Formula, Space group, System, Functional, Result
ScGaN2, P3m1, "+4.5% (11-20) biaxial strain, out-of-plane dimension fixed", PBEsol, average distance from each atom to its closest neighbor 2.034 angstrom; minimum first-shell coordination distance d_min of Ga 1.997 angstrom; longest Ga bond length in the first coordination shell 2.113 angstrom
calcium hydride fluoride, F-43m, constrained to the CdHF lattice, PBE, average distance from each atom to its closest neighbor 2.327 angstrom; mean distance between the calcium site and the 8 closest atoms 2.327 angstrom
MnFe2Co8Ni, Cmm2, -, PBE, formation energy 0.04 eV/atom
Sc2CuS3Se, P-6m2, under uniaxial strain of +1.5% in the [11-20] direction, LDA, DOS within ~0.2 eV of EF 0.346 states/eV per atom; spin polarisation in the vicinity of the Fermi level -37.24 %; maximum site-projected spin moment 0.251 Bohr magnetons; stress along the uniaxial loading direction (positive for tension) 1.403 GPa